Task: estimate the r2SCAN meta-GGA result for Sc4AuC2S (P-6m2).
Answer: field gradient Vzz (Au) 3.64 ×10²¹ V/m², field gradient's asymmetry (Au) 0.00, quadrupole coupling size (Au) 48.1 MHz and highest NQR line (Au) 24.1 MHz

Q: What does r²SCAN shifted to the HSE06 gap give for CaPdF5 (C2/c)?
A: The Abbe number is 6.3.

Q: What does r2SCAN meta-GGA give for Cs3LiIrO4 (C2/c)?
A: The field gradient Vzz (Ir) is 51.6 ×10²¹ V/m² and the field gradient's asymmetry (Ir) is 0.12.

Q: What does r²SCAN + spin-orbit coupling give for Hf6FeP2 (P-62m)?
A: The orbital moments (spins along c, Fe) is 0.069 μB.

Task: estimate the r2SCAN meta-GGA result for interstitial gold in a-La20Al20O60 (mean over sites) (remark: the same calculation in HSE06 failed its lab check; a learned potential made the glass).
Answer: transition level above valence band (+3/+2) 0.31 eV, transition level above valence band (+2/+1) 0.17 eV, transition level above valence band (+1/0) 2.59 eV, transition level above valence band (0/-1) 1.77 eV, transition level above valence band (+3/+1) 0.24 eV and transition level above valence band (+1/-1) 2.18 eV

Task: estimate the r²SCAN+rVV10 result for BaLaAuTeS2 (Cmcm).
Answer: field gradient Vzz (Au) 8.22 ×10²¹ V/m², field gradient's asymmetry (Au) 0.57, quadrupole coupling size (Au) 109 MHz and highest NQR line (Au) 57.2 MHz

Task: estimate the r²SCAN+rVV10 shifted to the HSE06 gap result for Ba3Sr3Sb4As2 (P-62m).
Answer: direct absorption at 589 nm 38 per μm

Task: estimate the HSE06 + spin-orbit coupling result for ThGa2 (P6/mmm).
Answer: undoped Seebeck coefficient (300 K) -40 μV/K, undoped Seebeck coefficient (600 K) -68 μV/K and undoped Seebeck coefficient (900 K) -80 μV/K

Q: What does r2SCAN meta-GGA give for UMn2Si2 (I4/mmm)?
A: The interband ε2 (0.5 eV) is 49, the interband ε2 (0.75 eV) is 44, the interband ε2 (1 eV) is 34, the interband ε2 (1.25 eV) is 29, the interband ε2 (1.5 eV) is 26 and the interband ε2 (2 eV) is 19.

Task: estimate the r²SCAN+rVV10 shifted to the HSE06 gap result for Cs4NiAs2 (R-3m).
Answer: direct absorption at 589 nm 6.9 per μm

Task: estimate the r²SCAN+rVV10 result for the Mössbauer hyperfine parameters of 197Au in SrLaAuSe3 (P2_1/m).
Answer: quadrupole splitting (Au) 2.18 mm/s, field gradient Vzz (Au) 20.2 ×10²¹ V/m² and field gradient's asymmetry (Au) 0.32

Task: estimate the HSE06 + spin-orbit coupling result for hole-type charge carriers in barium zinc niobate (P-3m1).
Answer: Seebeck coefficient at 300 K (doping 1e+18 per cm³) 724 μV/K, Seebeck coefficient at 300 K (doping 1e+19 per cm³) 526 μV/K, Seebeck coefficient at 300 K (doping 1e+20 per cm³) 332 μV/K and Seebeck coefficient at 300 K (doping 1e+21 per cm³) 153 μV/K

Q: What does r²SCAN + spin-orbit coupling give for electrons in the conduction band of Sr5Ta4O15 (P-3c1)?
A: The Seebeck coefficient at 300 K (doping 1e+18 per cm³) is -541 μV/K, the Seebeck coefficient at 300 K (doping 1e+19 per cm³) is -343 μV/K, the Seebeck coefficient at 300 K (doping 1e+20 per cm³) is -154 μV/K and the Seebeck coefficient at 300 K (doping 1e+21 per cm³) is -79 μV/K.

Task: estimate the HSE06 hybrid DFT result for Co4As3S5 (R3).
Answer: sizes of the largest moments within atomic spheres (Co) 0.99 μB

Q: What does r²SCAN with hybrid band edges give for 1L-WSe2 with an amorphous Ba0.8Zr0.2O1.2 overlayer (remark: a learned potential made the glass; this method failed its lab check)?
A: The hole barrier is -0.139 eV.

Q: What does r²SCAN+rVV10 give for Rb3TlAu6Se5 (P31m)?
A: The field gradient Vzz (Au) is -46.4 ×10²¹ V/m², the field gradient's asymmetry (Au) is 0.14, the quadrupole coupling size (Au) is 614 MHz and the highest NQR line (Au) is 308 MHz.

Task: estimate the r²SCAN with HSE06 band edges result for a nitrogen dopant on an oxygen site in LaAgOTe (P4/nmm) (in the growth that favours it most).
Answer: formation energy with Fermi level at valence band top (charge 0) 2.07 eV and formation energy with Fermi level at valence band top (charge -1) 2.10 eV

Q: What does r2SCAN meta-GGA give for the Mössbauer hyperfine parameters of 189Os in SrScOsO6 (P312)?
A: The quadrupole coupling (Os) is 10.72 mm/s, the field gradient Vzz (Os) is 15.1 ×10²¹ V/m² and the field gradient's asymmetry (Os) is 0.07.

Task: estimate the r2SCAN meta-GGA result for the Mössbauer hyperfine parameters of 197Au in Sr2Pd3AuAs4 (P-4m2).
Answer: quadrupole splitting (Au) 0.00 mm/s

Task: estimate the r2SCAN meta-GGA result for the Mössbauer hyperfine parameters of 197Au in Ca2Au6Si (Fm-3m).
Answer: quadrupole splitting (Au) -1.46 mm/s, field gradient Vzz (Au) -13.7 ×10²¹ V/m² and field gradient's asymmetry (Au) 0.00

Task: estimate the r2SCAN meta-GGA result for LaYAgAu (Amm2).
Answer: field gradient's asymmetry (La) 0.06

Task: estimate the r²SCAN with HSE06 band edges result for a chlorine dopant on a fluorine site in iridium trifluoride (R-3c) (in the growth that favours it most).
Answer: formation energy with Fermi level at valence band top (charge 0) 0.70 eV

Task: estimate the r²SCAN+U result for CuFeIrO6 (C2/c).
Answer: field gradient Vzz (Ir) 13.9 ×10²¹ V/m², field gradient's asymmetry (Ir) 0.57, quadrupole coupling size (Ir) 275 MHz and highest NQR line (Ir) 144 MHz

Task: estimate the r2SCAN meta-GGA result for zinc blende aluminum phosphide (F-43m).
Answer: largest Pockels coefficient 0.92 pm/V, largest n3r 18.4 pm/V and largest n3r over the permittivity along the field 1.94 pm/V

Task: estimate the r²SCAN+rVV10 result for the Mössbauer hyperfine parameters of 197Au in K5AuBr4 (C2/m).
Answer: quadrupole splitting (Au) -0.08 mm/s, field gradient Vzz (Au) -0.68 ×10²¹ V/m² and field gradient's asymmetry (Au) 0.67

Task: estimate the HSE06 + spin-orbit coupling result for KTiPSe5 (C2/m).
Answer: undoped Seebeck coefficient (900 K) -114 μV/K

Task: estimate the r²SCAN + spin-orbit coupling result for hole-type charge carriers in Bi3InTe6 (R3m) (remark: The undoped crystal's own electrons and holes change the coefficient by 10 μV/K or more up to 10¹⁹ per cm³ at 300 K, up to 10²⁰ at 600 K and up to 10²⁰ at 900 K, and the second set's often at heavier doping and lower temperature too. Those values, of which some even have their sign reversed, hang on the gap, and on giving electrons and holes the same relaxation time. r2SCAN usually makes a gap too narrow. HSE06 gives these bands a gap of 0.03 eV).
Answer: Seebeck coefficient at 300 K (doping 1e+21 per cm³) 45 μV/K

Q: What does r²SCAN+rVV10 give for FeGa3(001)/SiB3(100)?
A: The work of separation is 2.83 J/m², the shortest distance across is 2.02 Å and the interface dipole is -0.60 eV.

Task: estimate the r2SCAN meta-GGA result for BaSrAl4O8 (Imm2) (remark: signs depend on the cell's orientation).
Answer: Pockels coefficient (r23) -0.29 pm/V and Pockels coefficient (r33) -0.07 pm/V

Q: What does r2SCAN meta-GGA give for SrAu6Ga (R-3m)?
A: The quadrupole coupling size (Au) is 213 MHz and the highest NQR line (Au) is 111 MHz.

Task: estimate the r²SCAN + spin-orbit coupling result for Sr4Mn2O7 (P2_1/c).
Answer: magnetic anisotropy constant 0.13 MJ/m³ and magnetic anisotropy energy 0.072 meV per magnetic atom

Task: estimate the r²SCAN+U result for EuThF6 (Cmme).
Answer: Curie temperature 0.28 K, mean field temperature 1.0 K, Curie Weiss temperature 1.0 K and magnon bandwidth 0.15 meV